Calculated properties

We ran BEEF-vdW on orthorhombic NdSe3 in Cmcm (lattice parameters set to NdTe3 values) and found that its density of states within about 0.2 eV of the Fermi level is 0.562 states/eV per atom, its spin polarisation near the Fermi level is 10.16 % and its largest spin moment on one atom is 3.025 μB.